First-principles data

[r²SCAN] amorphous gallium-zinc oxide (1:2 Ga:Zn), O atom (bonded to 2 Ga and 1 Zn; 2.71 Å from the defect) at an O vacancy holding two H (charge +2; as one H on metal and a hydroxyl; the missing O was bonded to 1 Ga and 3 Zn; nearest metals Ga at 1.7 Å, Zn at 2.1 Å, Zn at 2.3 Å, Zn at 2.9 Å and Ga at 3.4 Å) (remark: such values missed their lab check; a learned potential made the glass): NQCC C_Q for ¹⁷O = 5.41 MHz, asymmetry parameter of the nuclear quadrupole interaction = 0.34
[LAK on r2SCAN geometries] In-Ga-Zn oxide (amorphous, 2:1:2 metal atomic ratio), O atom (bonded to 3 In and 1 Ga; 3.11 Å from the defect) at an O vacancy (charge +2; the missing O was bonded to 2 In and 1 Ga; nearest metals Ga at 2.0 Å, In at 2.2 Å, In at 2.5 Å, Ga at 3.3 Å and Zn at 3.6 Å) (remark: such values missed their lab check; a learned potential made the glass; includes a lasting rearrangement of the glass): NQCC C_Q for ¹⁷O = 2.06 MHz
[LAK on r2SCAN geometries] In-Ga-Zn oxide (amorphous, 1:3:6 metal atomic ratio), O atom (bonded to 2 Ga and 2 Zn; 3.46 Å from the defect) at interstitial H (charge +1; as a hydroxyl; nearest metals Ga at 2.4 Å, Zn at 2.6 Å, Zn at 2.6 Å, Ga at 2.8 Å and Zn at 3.1 Å) (remark: such values missed their lab check; a learned potential made the glass): NQCC C_Q for ¹⁷O = 3.25 MHz
[r²SCAN] amorphous In-Ga oxide (In:Ga = 2:1), O atom (bonded to 2 In and 1 Ga; 3.35 Å from the defect) at an O vacancy holding one H (charge +1; as H on metal; the missing O was bonded to 4 In; nearest metals In at 2.2 Å, In at 2.2 Å, In at 2.4 Å, In at 2.6 Å and In at 3.6 Å) (remark: such values missed their lab check; a learned potential made the glass): NQCC C_Q for ¹⁷O = 5.59 MHz, asymmetry parameter of the nuclear quadrupole interaction = 0.49
[HSE06 on r2SCAN geometries] amorphous indium-zinc oxide (2:1 In:Zn), O atom (bonded to 3 In and 1 Zn; 2.80 Å from the defect) at an O vacancy (charge +2; the missing O was bonded to 3 In; nearest metals In at 2.0 Å, In at 2.5 Å, In at 3.4 Å, In at 3.5 Å and In at 3.7 Å) (remark: such values missed their lab check; a learned potential made the glass): NQCC C_Q for ¹⁷O = 2.77 MHz
[HSE06 on r2SCAN geometries] amorphous gallium-zinc oxide (5:1 Ga:Zn), O atom (bonded to 3 Ga; to 2 Ga and 1 Zn without the defect; 2.82 Å from the defect) at an O vacancy holding one H (charge +1; as H on metal; the missing O was bonded to 3 Ga and 1 Zn; nearest metals Ga at 1.7 Å, Ga at 2.1 Å, Ga at 2.3 Å, Zn at 2.8 Å and Ga at 3.5 Å) (remark: such values missed their lab check; a learned potential made the glass): NQCC C_Q for ¹⁷O = 5.14 MHz
[LAK on r2SCAN geometries] In-Ga-Zn oxide (amorphous, 2:1:3 metal atomic ratio), O atom (bonded to 1 In, 2 Ga and 1 Zn; 2.94 Å from the defect) at interstitial H (charge +1; as a hydroxyl; nearest metals In at 2.6 Å, Ga at 2.6 Å, In at 2.7 Å, In at 3.1 Å and In at 3.2 Å) (remark: such values missed their lab check; a learned potential made the glass; includes a lasting rearrangement of the glass): NQCC C_Q for ¹⁷O = 3.11 MHz
[r²SCAN] In-Ga-Zn oxide (amorphous, 1:4:1 metal atomic ratio), O atom (bonded to 1 In and 2 Ga; 2.42 Å from the defect) at interstitial H (charge -1; as H on metal; nearest metals Ga at 1.6 Å, Zn at 1.8 Å, Ga at 2.8 Å, Ga at 2.9 Å and Ga at 3.0 Å) (remark: such values missed their lab check; a learned potential made the glass; usually not the lowest form at this charge): NQCC C_Q for ¹⁷O = 4.39 MHz, asymmetry parameter of the nuclear quadrupole interaction = 0.21
[r2SCAN with semicore states] amorphous In-Ga oxide (In:Ga = 1:1), O atom (bonded to 1 In and 2 Ga at 1.86 to 2.33 Å), defect-free, quenched sample 6 (remark: such values missed their lab check; a learned potential made the glass): NQCC C_Q for ¹⁷O = 5.11 MHz
[HSE06 on r2SCAN geometries] amorphous indium-gallium oxide (3:1 In:Ga), O atom (bonded to 3 In; 1.47 Å from the defect) at interstitial H (charge -1; as a hydroxyl; nearest metals In at 2.3 Å, In at 2.4 Å, In at 2.7 Å, In at 2.9 Å and In at 2.9 Å) (remark: such values missed their lab check; a learned potential made the glass; metals trap two of the electrons, and in HSE06 such forms are almost never as stable as charge +1): NQCC C_Q for ¹⁷O = 5.61 MHz
[r²SCAN] In-Ga-Zn oxide (amorphous, 5:1:3 metal atomic ratio), O atom (bonded to 1 In and 2 Ga; 3.24 Å from the defect) at an O vacancy (charge 0; the missing O was bonded to 2 In, 1 Ga and 1 Zn; nearest metals In at 1.7 Å, In at 1.9 Å, Zn at 2.6 Å, Ga at 3.2 Å and Ga at 3.3 Å) (remark: such values missed their lab check; a learned potential made the glass): NQCC C_Q for ¹⁷O = 4.97 MHz, asymmetry parameter of the nuclear quadrupole interaction = 0.78
[r2SCAN with semicore states] amorphous In-Zn oxide (In:Zn = 1:1), O atom (bonded to 1 In and 3 Zn at 1.95 to 2.14 Å), defect-free, quenched sample 7 (remark: such values missed their lab check; a learned potential made the glass): NQCC C_Q for ¹⁷O = -2.99 MHz
[r²SCAN] In-Ga-Zn oxide (amorphous, 1:1:2 metal atomic ratio), O atom (bonded to 1 In, 1 Ga and 2 Zn; 3.57 Å from the defect) at an O vacancy (charge +2; the missing O was bonded to 2 In and 2 Zn; nearest metals Zn at 2.3 Å, In at 2.3 Å, In at 2.3 Å, Zn at 2.8 Å and Zn at 3.2 Å) (remark: such values missed their lab check; a learned potential made the glass): NQCC C_Q for ¹⁷O = 3.86 MHz, asymmetry parameter of the nuclear quadrupole interaction = 0.79
[HSE06 on r2SCAN geometries] In-Ga-Zn oxide (amorphous, 4:2:3 metal atomic ratio), O atom (bonded to 1 In and 2 Ga; 2.92 Å from the defect) at an O vacancy holding one H (charge -1; as H on metal; the missing O was bonded to 2 In and 2 Zn; nearest metals In at 1.7 Å, In at 2.1 Å, Zn at 2.3 Å, Zn at 2.3 Å and In at 3.2 Å) (remark: such values missed their lab check; a learned potential made the glass; metals trap two of the electrons, and in HSE06 such forms are almost never as stable as charge +1): NQCC C_Q for ¹⁷O = 5.66 MHz
[r2SCAN with semicore states] In-Ga-Zn oxide (amorphous, 1:2:1 metal atomic ratio), O atom (bonded to 1 In, 1 Ga and 1 Zn at 1.83 to 2.14 Å), defect-free, quenched sample 5 (remark: such values missed their lab check; a learned potential made the glass): NQCC C_Q for ¹⁷O = 2.82 MHz
[HSE06 on r2SCAN geometries] InGaZnO4 with an amorphous structure, O atom (bonded to 1 In, 1 Ga and 1 Zn; 3.33 Å from the defect) at an O vacancy with one H 2.7 Å away (charge -1; as H on metal; the missing O was bonded to 1 In and 2 Zn; the metals nearest to the vacant site are Zn at 1.2 Å, Zn at 1.8 Å, In at 2.3 Å, Ga at 2.9 Å and Ga at 2.9 Å) (remark: such values missed their lab check; a learned potential made the glass; metals trap two of the electrons, and in HSE06 such forms are almost never as stable as charge +1): NQCC C_Q for ¹⁷O = 4.93 MHz
[r2SCAN with semicore states] amorphous Ga-Zn oxide (Ga:Zn = 2:1), O atom (bonded to 1 Ga and 2 Zn at 1.81 to 1.92 Å), defect-free, quenched sample 7 (remark: such values missed their lab check; a learned potential made the glass): NQCC C_Q for ¹⁷O = 5.73 MHz
[HSE06 on r2SCAN geometries] In-Ga-Zn oxide (amorphous, 3:1:1 metal atomic ratio), O atom (bonded to 2 In and 1 Ga; to 3 In and 1 Ga without the defect; 2.32 Å from the defect) at an O vacancy (charge +2; the missing O was bonded to 2 In and 1 Ga; nearest metals Ga at 2.1 Å, In at 2.2 Å, In at 2.3 Å, In at 3.1 Å and Zn at 3.4 Å) (remark: such values missed their lab check; a learned potential made the glass): NQCC C_Q for ¹⁷O = 5.18 MHz
[LAK on r2SCAN geometries] In-Ga-Zn oxide (amorphous, 1:1:4 metal atomic ratio), O atom (bonded to 1 Ga and 3 Zn; 2.96 Å from the defect) at an O vacancy with one H 4.2 Å away (charge -1; as H on metal; the missing O was bonded to 1 In and 3 Zn; the metals nearest to the vacant site are Ga at 1.5 Å, In at 1.8 Å, Zn at 2.5 Å, Zn at 2.6 Å and Zn at 3.3 Å) (remark: such values missed their lab check; a learned potential made the glass; metals trap two of the electrons, and in HSE06 such forms are almost never as stable as charge +1; the sign means little, as η is near 1): NQCC C_Q for ¹⁷O = -2.88 MHz
[r²SCAN] amorphous gallium-zinc oxide (1:1 Ga:Zn), O atom (bonded to 2 Ga and 1 Zn; 3.28 Å from the defect) at an O vacancy (charge +2; the missing O was bonded to 2 Ga and 1 Zn; nearest metals Zn at 2.5 Å, Ga at 2.9 Å, Ga at 2.9 Å, Zn at 2.9 Å and Ga at 3.1 Å) (remark: such values missed their lab check; a learned potential made the glass; includes a lasting rearrangement of the glass; the sign means little, as η is near 1): NQCC C_Q for ¹⁷O = -5.24 MHz, asymmetry parameter of the nuclear quadrupole interaction = 0.92
[r²SCAN] In-Ga-Zn oxide (amorphous, 4:1:1 metal atomic ratio), O atom (neighbours Ga at 1.90 Å (which has 4 O), In at 2.23 Å (5 O), In at 2.26 Å (6 O), In at 2.28 Å (6 O); 3.59 Å from the defect) at an O vacancy with one H 4.2 Å away (charge -1; as H on metal; the missing O was bonded to 1 In and 2 Ga; the metals nearest to the vacant site are Zn at 1.7 Å, In at 1.8 Å, In at 2.3 Å, In at 2.4 Å and Ga at 3.5 Å) (remark: such values missed their lab check; a learned potential made the glass; metals trap two of the electrons, and in HSE06 such forms are almost never as stable as charge +1): NQCC C_Q for ¹⁷O = 2.14 MHz, asymmetry parameter of the nuclear quadrupole interaction = 0.16
[HSE06 on r2SCAN geometries] amorphous In-Ga oxide (In:Ga = 1:5), O atom (bonded to 1 In and 2 Ga; 3.35 Å from the defect) at an O vacancy holding one H (charge -1; as H on metal; the missing O was bonded to 3 Ga; nearest metals Ga at 1.7 Å, Ga at 1.8 Å, Ga at 2.2 Å, In at 3.2 Å and Ga at 3.4 Å) (remark: such values missed their lab check; a learned potential made the glass; metals trap two of the electrons, and in HSE06 such forms are almost never as stable as charge +1): NQCC C_Q for ¹⁷O = 6.22 MHz
[LAK on r2SCAN geometries] amorphous indium-gallium oxide (1:2 In:Ga), O atom (bonded to 1 In and 2 Ga; 2.77 Å from the defect) at an O vacancy (charge +2; the missing O was bonded to 1 In and 3 Ga; nearest metals Ga at 1.8 Å, Ga at 2.3 Å, In at 2.8 Å, Ga at 3.2 Å and Ga at 3.5 Å) (remark: such values missed their lab check; a learned potential made the glass): NQCC C_Q for ¹⁷O = 5.40 MHz
[LAK on r2SCAN geometries] amorphous indium-zinc oxide (5:1 In:Zn), O atom (bonded to 4 In at 2.17 to 2.22 Å), defect-free, quenched sample 6 (remark: such values missed their lab check; a learned potential made the glass): NQCC C_Q for ¹⁷O = -1.41 MHz
[r²SCAN] amorphous indium-zinc oxide (1:5 In:Zn), O atom (bonded to 2 In and 1 Zn; to 3 In and 1 Zn without the defect; 2.39 Å from the defect) at an O vacancy (charge +2; the missing O was bonded to 3 In and 1 Zn; nearest metals In at 2.3 Å, In at 2.4 Å, In at 2.7 Å, Zn at 2.8 Å and Zn at 3.2 Å) (remark: such values missed their lab check; a learned potential made the glass): NQCC C_Q for ¹⁷O = 6.60 MHz, asymmetry parameter of the nuclear quadrupole interaction = 0.11
[r²SCAN] In-Ga-Zn oxide (amorphous, 2:1:1 metal atomic ratio), O atom (bonded to 2 In and 2 Zn; 2.49 Å from the defect) at an O vacancy with one H 2.6 Å away (charge -1; as H on metal; the missing O was bonded to 1 In, 1 Ga and 2 Zn; the metals nearest to the vacant site are Ga at 1.6 Å, In at 1.7 Å, Zn at 2.2 Å, Zn at 2.3 Å and Zn at 3.6 Å) (remark: such values missed their lab check; a learned potential made the glass; metals trap two of the electrons, and in HSE06 such forms are almost never as stable as charge +1): NQCC C_Q for ¹⁷O = 2.90 MHz, asymmetry parameter of the nuclear quadrupole interaction = 0.77
[LAK on r2SCAN geometries] Ga2O3 with an amorphous structure, O atom (bonded to 3 Ga at 1.85 to 1.95 Å) (the highest in coupling of 4 such), defect-free, quenched sample 7 (remark: such values missed their lab check; a learned potential made the glass): NQCC C_Q for ¹⁷O = 5.50 MHz
[r²SCAN] In-Ga-Zn oxide (amorphous, 3:2:1 metal atomic ratio), O atom (bonded to 3 In and 1 Zn; 2.85 Å from the defect) at an O vacancy holding one H (charge +1; as H on metal; the missing O was bonded to 2 In, 1 Ga and 1 Zn; nearest metals In at 2.0 Å, In at 2.1 Å, Ga at 2.7 Å, Zn at 2.9 Å and Zn at 3.0 Å) (remark: such values missed their lab check; a learned potential made the glass): NQCC C_Q for ¹⁷O = -2.88 MHz, asymmetry parameter of the nuclear quadrupole interaction = 0.79
[r²SCAN] amorphous indium-zinc oxide (1:3 In:Zn), O atom (bonded to 2 In and 1 Zn; 2.57 Å from the defect) at interstitial H (charge +1; as a hydroxyl; nearest metals Zn at 2.4 Å, In at 2.5 Å, Zn at 2.5 Å, In at 2.6 Å and Zn at 3.0 Å) (remark: such values missed their lab check; a learned potential made the glass): NQCC C_Q for ¹⁷O = 4.70 MHz, asymmetry parameter of the nuclear quadrupole interaction = 0.75
[LAK on r2SCAN geometries] In-Ga-Zn oxide (amorphous, 1:3:2 metal atomic ratio), O atom (bonded to 1 In, 1 Ga and 1 Zn; 3.31 Å from the defect) at an O vacancy (charge 0; the missing O was bonded to 1 In, 1 Ga and 2 Zn; nearest metals In at 1.5 Å, Zn at 1.8 Å, Ga at 2.0 Å, Zn at 2.5 Å and Ga at 3.6 Å) (remark: such values missed their lab check; a learned potential made the glass): NQCC C_Q for ¹⁷O = 4.93 MHz
[LAK on r2SCAN geometries] amorphous Ga-Zn oxide (Ga:Zn = 1:5), O atom (bonded to 1 Ga and 3 Zn; 3.20 Å from the defect) at an O vacancy (charge +2; the missing O was bonded to 4 Zn; nearest metals Zn at 2.1 Å, Zn at 2.4 Å, Zn at 2.5 Å, Zn at 2.5 Å and Zn at 3.0 Å) (remark: such values missed their lab check; a learned potential made the glass): NQCC C_Q for ¹⁷O = 3.20 MHz